DFT results

Compound; Space group; Case; Method; Remark; Result
HMnO2; Cmcm; -; revTPSS; -; net magnetic moment 1.0 μB per atom
Ga3Pd2La; P6/mmm; +2.4% biaxial (10-10) strain at constant perpendicular cell length; DFT-PBE; -; "density of states within about 0.2 eV of the Fermi level 0.420 states/eV per atom; energy relative to the unstrained cell 15.32 meV/atom; mean in-plane stress, positive in tension 5.016 GPa"
InGaSeTe; P-6m2; -; PBE+D3(BJ); doubtful; "elastic constant C44 9.60 GPa; Poisson's ratio (Hill average) 0.274"
RhLaGe3; I4mm; -; DFT (r2SCAN); -; formation energy -0.8 eV per atom
VTa2N3; P-6m2; -; DFT-PBE; -; density of states within about 0.4 eV of the Fermi level 0.404 states/eV per atom
CrBaSb2; I4/mmm; under 1.5 GPa; DFT-PBEsol; -; net magnetic moment 0.0 μB per atom
Li2VBiO6; R3; -; MACE-MPA-0 (machine-learned potential); -; "shear modulus (Hill average) 31.98 GPa; Young's modulus (Hill average) 83.60 GPa; elastic constant C11 170.7 GPa; elastic constant C12 79.14 GPa; elastic constant C13 24.21 GPa; elastic constant C33 99.45 GPa"
ordered ZnS0.5Se0.5; P-4m2; uniaxial [100] strain of -1.5%; DFT-PBEsol; -; volume 21 Å³ per atom